h-BN [P63/mmc], Be on B's site next to Be on B's site, at the measured lattice, charge 0, spin 1, about C1 symmetry, nucleus: Be with 3 N at 1.55 to 1.59 Å, part of the defect, 1.59 Å from the atom with the most spin
functional: HSE06 hybrid DFT
principal hyperfine value of Be-9, smallest in magnitude: 0.73 MHz
middle in absolute value of the three ⁹Be principal hyperfine couplings: 3.11 MHz
principal ⁹Be hyperfine coupling largest in magnitude: 3.53 MHz